{"compound": "CaCo4B", "space_group": "P6/mmm, hexagonal", "method": "r2SCAN", "heat of formation [eV atom⁻¹]": -0.04}
{"compound": "GdAu", "space_group": "Cmcm, orthorhombic", "method": "r2SCAN", "maximum local magnetic moment [Bohr magnetons]": 7.14, "μ0M [T]": 0.00, "abs((N_↑ − N_↓)/(N_↑ + N_↓)) at EF [%]": 0.0, "energetic preference for ferromagnetism over the lowest-lying alternative ordering [meV per magnetic atom]": -19}
{"compound": "LiF", "space_group": "Pm-3n, cubic", "method": "HSE06", "calculated minimum direct energy gap [eV]": 8.79, "theoretical density [g/cm3]": 1.76, "measured": "LiF (Fm-3m): band gap = 14.2 eV, density = 2.6 g/cm³ (single crystal, 293 K)"}
{"compound": "HfZrTi4", "space_group": "P6mm, hexagonal", "method": "r2SCAN", "theoretical density [g/cm3]": 6.68, "decomposition energy (negative if stable) [meV atom⁻¹]": 35, "atomisation energy per atom [eV atom⁻¹]": 5.11, "D(EF) [per eV per atom]": 0.74}
{"compound": "defect chalcopyrite ZnIn2Te4", "method": "r²SCANh", "net magnetic moment μ [Bohr magnetons per atom]": 0.00}
{"compound": "Rb2PH2", "space_group": "Cm, monoclinic", "method": "an optimally tuned hybrid (PBE-based, with a spin-orbit correction)", "calculated optimally tuned hybrid-functional separation between the lowest direct gap and the fundamental gap [eV]": 0.00}
{"compound": "YCrO3", "space_group": "Pnma, orthorhombic", "method": "a study of an altermagnet's splitting in HSE06 (with r²SCAN+U's k-mesh correction)", "HSE06 mean altermagnetic band splitting [eV]": 0.019}
{"compound": "NaLiGeO3", "space_group": "C2/m, monoclinic", "method": "HSE06", "net magnetic moment μ [Bohr magnetons per atom]": 0.00}